Computed values

trigonal Cs3O8Te2Tl (P-3m1, No. 164) / r2SCAN meta-GGA / E_above_hull 23 meV per atom / cohesive energy (E_coh) 3.62 eV/atom / crystallographic density D_x 5.13 g/cc / ΔE_f with SOC -1.355 eV/atom
Gd5O4(SeO3)2Br3 (C2/m) / r2SCAN meta-GGA / E_above_hull 0.0 meV per atom / cohesive energy (E_coh) 5.57 eV/atom / crystallographic density D_x 6.44 g/cc